r²SCAN+rVV10 predicts that 197Au Mössbauer spectroscopy of AuPd2F11 in Ibam has a quadrupolar splitting for Au of -2.97 mm/s, an EFG tensor eigenvalue Vzz for Au of -27.2 ×10²¹ V/m² and an electric field gradient asymmetry η at the gold nucleus of 0.44.

DFT-r2SCAN predicts that 197Au Mössbauer spectroscopy of In2AuNb in P4/mmm has a quadrupolar splitting for Au of 2.49 mm/s, an EFG tensor eigenvalue Vzz for Au of 23.5 ×10²¹ V/m² and an electric field gradient asymmetry η at the gold nucleus of 0.00.

DFT-r2SCAN predicts that the 193Ir Mössbauer spectrum of V14CrIr in Cmmm has a quadrupolar splitting for Ir of 0.54 mm/s, an EFG tensor eigenvalue Vzz for Ir of 3.13 ×10²¹ V/m² and an electric field gradient asymmetry η at the iridium nucleus of 0.89.

DFT-r2SCAN gives 193Ir Mössbauer spectroscopy of IrRu2V in Ama2 a quadrupolar splitting for Ir of -0.39 mm/s, an EFG tensor eigenvalue Vzz for Ir of -2.27 ×10²¹ V/m² and an electric field gradient asymmetry η at the iridium nucleus of 0.80.

DFT-r2SCAN predicts that 197Au Mössbauer spectroscopy of AuPd2Ba4 in I-42d has a quadrupolar splitting for Au of -1.34 mm/s, an EFG tensor eigenvalue Vzz for Au of -12.7 ×10²¹ V/m² and an electric field gradient asymmetry η at the gold nucleus of 0.00.

DFT-r2SCAN predicts that 193Ir Mössbauer spectroscopy of Ir2PaEu in Pmmn has a quadrupolar splitting for Ir of -6.26 mm/s, an EFG tensor eigenvalue Vzz for Ir of -40.6 ×10²¹ V/m² and an electric field gradient asymmetry η at the iridium nucleus of 0.08.

DFT-r2SCAN gives 197Au Mössbauer spectroscopy of AuMoV14 in P4/mmm a quadrupolar splitting for Au of 0.22 mm/s, an EFG tensor eigenvalue Vzz for Au of 1.94 ×10²¹ V/m² and an electric field gradient asymmetry η at the gold nucleus of 0.67.

DFT-r2SCAN gives the 197Au Mössbauer spectrum of ZrAuZn4 in P6/mmm a quadrupolar splitting for Au of -2.25 mm/s, an EFG tensor eigenvalue Vzz for Au of -21.2 ×10²¹ V/m² and an electric field gradient asymmetry η at the gold nucleus of 0.00.

r²SCAN+rVV10 gives 197Au Mössbauer spectroscopy of AuPbAg2Cl6 in P-1 a quadrupolar splitting for Au of 0.46 mm/s, an EFG tensor eigenvalue Vzz for Au of 3.75 ×10²¹ V/m² and an electric field gradient asymmetry η at the gold nucleus of 1.

DFT-r2SCAN predicts that 197Au Mössbauer spectroscopy of Al8AuY2 in P4/mmm has a quadrupolar splitting for Au of 0.94 mm/s, an EFG tensor eigenvalue Vzz for Au of 8.83 ×10²¹ V/m² and an electric field gradient asymmetry η at the gold nucleus of 0.00.

DFT-r2SCAN gives 193Ir Mössbauer spectroscopy of AlIrZr4 in I422 a quadrupolar splitting for Ir of -1.50 mm/s, an EFG tensor eigenvalue Vzz for Ir of -9.73 ×10²¹ V/m² and an electric field gradient asymmetry η at the iridium nucleus of 0.00.

DFT-r2SCAN predicts that the 197Au Mössbauer spectrum of Ca2AuAl in Amm2 has a quadrupolar splitting for Au of -2.58 mm/s, an EFG tensor eigenvalue Vzz for Au of -22.8 ×10²¹ V/m² and an electric field gradient asymmetry η at the gold nucleus of 0.64.